First-principles data

When TbCoH6 (space group R-3m, No. 166) is calculated with DFT (r2SCAN), the mean Bader charge (Tb) is 2.04 e, the mean Bader charge (Co) is 0.30 e and the mean Bader charge (H) is -0.39 e.
We ran DFT (r2SCAN) on Mg4PdAgAu2 (space group R-3m, No. 166) and found that its mean Bader basin volume (Mg) is 5.7 Å³, its mean Bader basin volume (Pd) is 26.4 Å³, its mean Bader basin volume (Ag) is 24.9 Å³ and its mean Bader basin volume (Au) is 31.3 Å³.
We ran DFT (r2SCAN) on Sc2CuIn (space group P4/mmm, No. 123) and found that its formation energy is -0.41 eV per atom.
We ran hybrid DFT (HSE06) on CaCuW2O8 (space group P-1, No. 2) and found that its sizes of the largest moments within atomic spheres (Cu) is 0.75 μB.
When Mg2Pd3Si2 (space group R3m) is calculated with DFT (r2SCAN), the resistivity times mean free path along worst axis is 14.8 ×10⁻¹⁶ Ω m².
We ran DFT (r2SCAN) on the 193Ir Mössbauer parameters of LaNiIrAs2 (space group P4/nmm, No. 129) and found that its isomer shift against Ir metal (Ir) is 0.23 mm/s.
When Na3ThPa2Te6 (space group P-1) is calculated with r²SCAN+rVV10, the net magnetic moment is 0.41 μB per atom.
We ran DFT (r2SCAN) on Ca3Pd3Ga2 (space group Cmcm, No. 63) and found that its mean Bader charge (Ca) is 1.37 e, its mean Bader charge (Pd) is -1.30 e and its mean Bader charge (Ga) is -0.10 e.
When Ni2CoV3(PO4)6 (space group P1) is calculated with r²SCAN+U, the shear modulus is 58.2 GPa, the Young's modulus is 154 GPa, the Poisson ratio is 0.32, the density is 3.53 g/cm³, the hydrostatic bulk modulus is 145 GPa and the universal anisotropy index is 0.21.
When MgAu2O4 (space group I41/a, No. 88) is calculated with DFT (r2SCAN), the hole mass (in the ab plane) is 0.62 m_e and the hole mass (along c) is 12 m_e.
We ran DFT (r2SCAN) on La5PtZn2 (space group Pbam, No. 55) and found that its interband ε2 (3 eV) is 7.4 and its interband ε2 (5 eV) is 6.4.
When NiIn2Se4 (space group P1, No. 1) is calculated with r²SCAN+rVV10, the elastic constant (C44) is 25.0 GPa, the elastic constant (C55) is 22.7 GPa, the elastic constant (C66) is 26.6 GPa, the elastic constant (C14) is -1.0 GPa, the elastic constant (C15) is 2.9 GPa and the elastic constant (C16) is -1.0 GPa.